Computed values

Within r²SCAN, Rb2BaAcF8 (space group No. 119) is found to have an E_f of -3.49 eV atom⁻¹.